{"formula": "hexagonal Lu5Pb3", "sg": "No. 193", "xc": "DFT-r2SCAN", "formation energy [eV per atom]": -0.58}
{"formula": "cubic ScPdZnAl", "sg": "No. 216", "xc": "DFT-r2SCAN", "formation energy [eV per atom]": -0.69}
{"formula": "triclinic Bi2ZnCrO6", "sg": "No. 1", "xc": "r2SCAN+U", "formation energy [eV per atom]": -1.62}
{"formula": "orthorhombic Ac4CoCl5", "sg": "No. 71", "xc": "r2SCAN+rVV10", "formation energy [eV per atom]": -1.89}